| Crystal | Space group | Method | Result |
|---|---|---|---|
| Ag₂GaTe₃ | Cc | r2SCAN+rVV10 | elastic modulus c11 65.8 GPa; elastic modulus c12 42.4 GPa; elastic modulus c13 40.1 GPa; elastic modulus c22 71.1 GPa; elastic modulus c23 37.9 GPa; elastic modulus c33 68.2 GPa |
| LiW₆CCl₁₈ | P1 | r2SCAN+U | elastic modulus c45 -0.3 GPa; elastic modulus c46 -0.4 GPa; elastic modulus c56 0.0 GPa |
| Sn₂MoF₈ | P1̄ | r2SCAN+U+rVV10 | elastic modulus c11 34.4 GPa; elastic modulus c12 13.2 GPa; elastic modulus c13 15.6 GPa; elastic modulus c22 40.5 GPa; elastic modulus c23 18.4 GPa; elastic modulus c33 54.4 GPa |
| Sr(VO)₂(AsO₄)₂ | P2₁2₁2₁ | r2SCAN+U | elastic modulus c11 142 GPa; elastic modulus c12 56.2 GPa; elastic modulus c13 50.9 GPa; elastic modulus c22 162 GPa; elastic modulus c23 45.9 GPa; elastic modulus c33 169 GPa |
| Ba₃CaSe₄ | P4/mmm | r2SCAN+rVV10 | elastic modulus c11 73.4 GPa; elastic modulus c12 39.1 GPa; elastic modulus c13 14.3 GPa; elastic modulus c33 100 GPa; elastic modulus c44 17.4 GPa; elastic modulus c66 42.1 GPa |
| Rh₃Zn₇ | C2/m | r²SCAN | elastic modulus c46 -6.4 GPa |
| NbAs | Pnma | r²SCAN | elastic modulus c44 71.0 GPa; elastic modulus c55 119 GPa; elastic modulus c66 137 GPa |
| SrB₄S₇ | Pmn2₁ | r²SCAN | elastic modulus c11 126 GPa; elastic modulus c12 40.7 GPa; elastic modulus c13 32.1 GPa; elastic modulus c22 157 GPa; elastic modulus c23 21.4 GPa; elastic modulus c33 166 GPa |
| Hf₄Ru₇As₆ | Im3̄m | r²SCAN | elastic modulus c11 333 GPa; elastic modulus c12 152 GPa; elastic modulus c44 92.0 GPa |
| KSrNb2O6F | Immm | r²SCAN | elastic modulus c11 216 GPa; elastic modulus c12 42.0 GPa; elastic modulus c13 42.0 GPa; elastic modulus c22 228 GPa; elastic modulus c23 47.1 GPa; elastic modulus c33 74.7 GPa |
| Ag2Zn3F8 | C2/m | r²SCAN | elastic modulus c46 -4.2 GPa |
| Y4AuC2S | P-6m2 | r²SCAN | elastic modulus c11 178 GPa; elastic modulus c12 65.4 GPa; elastic modulus c13 60.2 GPa; elastic modulus c33 194 GPa; elastic modulus c44 46.8 GPa |
| CaNiF4 | C2/c | r2SCAN+U | elastic modulus c44 43.3 GPa; elastic modulus c55 42.4 GPa; elastic modulus c66 34.3 GPa; elastic modulus c15 -3.0 GPa; elastic modulus c25 -2.9 GPa; elastic modulus c35 -2.7 GPa |
| YIrSi₃ | I4mm | r²SCAN | elastic modulus c11 223 GPa; elastic modulus c12 78.3 GPa; elastic modulus c13 99.9 GPa; elastic modulus c33 255 GPa; elastic modulus c44 66.5 GPa; elastic modulus c66 55.5 GPa |
| Sr₂CuO₂I₂ | I4/mmm | r2SCAN+rVV10 | elastic modulus c11 117 GPa; elastic modulus c12 43.0 GPa; elastic modulus c13 15.3 GPa; elastic modulus c33 30.4 GPa; elastic modulus c44 14.6 GPa; elastic modulus c66 53.3 GPa |
| Ag₂MnCr₂S₆ | C2/m | r²SCAN | elastic modulus c46 1.5 GPa |